{"compound": "Ca4PtAg", "space_group": "C2/c", "system": "+2.4% biaxial strain in the (001) plane", "method": "vdW-DF", "DOS near EF (about ±0.4 eV) [states/eV per atom]": 0.645}
{"compound": "Fe2Zn3Ge", "space_group": "P6_3/mmc", "method": "rev-vdW-DF2", "DOS near EF (about ±0.4 eV) [states/eV per atom]": 0.620, "spin polarization near the Fermi level [%]": -66.70, "highest spin magnetic moment among all atomic sites [μ_B]": 2.501}